DFT results

When a bilayer of ZrSSe (S-Zr-Se from the bottom) on SnSe2 midway between AbC AcB and AbC BaC stacking (sites lettered from the bottom, anions in capitals, strained to a common lattice) is calculated with optB86b-vdW (remark: not checked against measurements; sensitive to the choice of valence shells), the energy relative to AbC AcB stacking is 6.80 meV per unit cell and the interlayer spacing between the facing atomic planes is 3.118 Å.